Compound & Symmetry & Method & Debye temperature (elastic) [K] \\
\hline
Ba$_{2}$CaTe$_{3}$ & P$\bar{3}$m1 & N12 & 186.1 \\
In$_{2}$B$_{4}$As$_{3}$Sb$_{3}$ & P3m1 & PBEsol & 323.1 \\